Simulation summary

Crystal	Case	Theory	Nearest-neighbour O_ads–Ru_surf distance [Å]	d(C–H) in the adsorbate [Å]	d(C–O) in the adsorbate [Å]
CH$_{3}$O on Ru(0001) with 1.3 cod nm⁻² preadsorbed	1.59 nm² cell, cod: 1,5-cyclooctadiene	rev-vdW-DF2	2.15	1.10	1.43